Calculated properties

According to r²SCAN, rhombohedral WMo7 (R-3m) has an average volume per atom of 15.7 Å³/atom. According to r²SCAN, monoclinic Sr7Au5 (C2/m) has an average volume per atom of 35.0 Å³/atom. At the r²SCAN+rVV10 level, Ag2I2Cl5 (C2/m) shows an average volume per atom of 31.8 Å³/atom. At the r²SCAN level, monoclinic LaZn3Ga2 (C2/m) shows an average volume per atom of 18.9 Å³/atom. At the r²SCAN+rVV10 level, tetragonal Sn4AsSe3 (I4/mmm) shows an average volume per atom of 25.8 Å³/atom. According to r²SCAN+rVV10, tetragonal lithium aluminum bromide (LiAlBr4) (P-42c) has an average volume per atom of 29.8 Å³/atom. According to r²SCAN, tetragonal W2RuPt (P4/mmm) has an average volume per atom of 14.9 Å³/atom. At the r²SCAN level, hexagonal PdCu6Sn (P-6m2) shows an average volume per atom of 13.1 Å³/atom.